Calculated properties

## Cu3N (Pm-3m), Mo substituting for Cu, 1 in 24
HSE06 results
substitution energy: 2.5 eV

## BaCo2S3 (Cmcm), I dopant on a S site (4-fold site), 1 out of 12
PBEsol results
substitution energy: 1.9 eV

## Au3O4 (P21/c), (001) surface, 8.1 Å film
HSE06 results
theoretical band gap: 0.0 eV

## Hf2ZrFe (Cmc21)
SevenNet-0 (machine-learned potential) results
volume: 20 Å³/atom